We ran HISS on a Ge dangling bond (backed by two O and one Ge) with B in place of the Ge near the interface of GeO2 on Ge(001) (model 2) (in the amorphous GeO2, 1.2 Å away from interface 1) (remark: one site in one model; shallow levels aren't counted) and found that its single stable charge state over the full range of E_F in the Ge gap is 0.00 e.